Simulation summary

With r2SCAN+rVV10, we obtain for an Ag₂CdSiTe₂Se₂(001) slab (C2) (terminated by a half-occupied layer of Cd over Te) an average surface energy of the two slab faces of 0.43 J m⁻² and an isotropic part of the mean tensile surface stress of 0.2 N/m. With r2SCAN, we obtain for a Ca₂YIrO₆(001) slab (P2₁/c) (terminated by O over 2 Ca and, on the other side, terminated by 2 O over YIr) an average surface energy of the two slab faces of 1.27 J m⁻² and an isotropic part of the mean tensile surface stress of -0.3 N/m. Calculations on a La₃YAl₈(101̄1) slab (P3m1) (terminated by a half-occupied layer of La over LaAl and, on the other side, terminated by a half-occupied layer of La over 2 Al, Al, 2 Al, La and YAl) with r2SCAN yield an average surface energy of the two slab faces of 1.22 J m⁻² and an isotropic part of the mean tensile surface stress of 1.4 N/m. Calculations on a ScB₂C₂(010) slab (Pbam) (terminated by a half-occupied layer of BC over Sc and, on the other side, terminated by a half-occupied layer of BC over BC) with r2SCAN yield an average surface energy of the two slab faces of 3.23 J m⁻² and an isotropic part of the mean tensile surface stress of -0.4 N/m. Calculations on the (10-11) surface of PbNb3S6 (P63/mcm) (ending in S over Pb and, on the other side, ending in Nb over S, S, Nb, S and S) with r2SCAN yield an average surface energy of the two slab faces of 1.14 J m⁻² and an isotropic part of the mean tensile surface stress of 0.4 N/m. With r2SCAN, we obtain for the (010) surface of Nb4V2Si5 (Ibam) (ending in Si over NbSi and, on the other side, ending in NbSi over Nb) an average surface energy of the two slab faces of 2.17 J m⁻² and an isotropic part of the mean tensile surface stress of 4.7 N/m. Calculations on a Ba₈IrPtAu₂(001) slab (P2/m) (terminated by 2 Ba over 2 Ba and IrPt and, on the other side, terminated by 2 Au over 2 Ba) with r2SCAN yield an average surface energy of the two slab faces of 0.49 J m⁻² and an isotropic part of the mean tensile surface stress of 0.0 N/m. With r2SCAN, we obtain for a UCu₄Ag(110) slab (F4̄3m) (terminated by 2 Cu over UCu₂Ag and, on the other side, terminated by UCu₂Ag over 2 Cu) an average surface energy of the two slab faces of 1.62 J m⁻² and an isotropic part of the mean tensile surface stress of 1.1 N/m. Calculations on a Sr₃Rh₈B₆(111) slab (Fmmm) (terminated by Rh over Sr and, on the other side, terminated by B over Sr) with r2SCAN yield an average surface energy of the two slab faces of 1.70 J m⁻² and an isotropic part of the mean tensile surface stress of 1.5 N/m. With r2SCAN, we obtain for a BiSc₆S₃(001) slab (P2₁/m) (terminated by Sc over S and, on the other side, terminated by Bi over Sc) an average surface energy of the two slab faces of 0.97 J m⁻² and an isotropic part of the mean tensile surface stress of 0.9 N/m. With r2SCAN, we obtain for a Sr₂Ir₄AlSi₃(101) slab (P4̄m2) (terminated by 2 Sr over IrSi and, on the other side, terminated by IrAl over IrSi) an average surface energy of the two slab faces of 1.53 J m⁻² and an isotropic part of the mean tensile surface stress of 2.0 N/m. With r2SCAN, we obtain for the (10-11) surface of Mg4RhIrGe2 (P-6m2) (ending in Mg over Mg, MgGe and Ir and, on the other side, ending in MgGe over Rh) an average surface energy of the two slab faces of 1.31 J m⁻² and an isotropic part of the mean tensile surface stress of 1.4 N/m.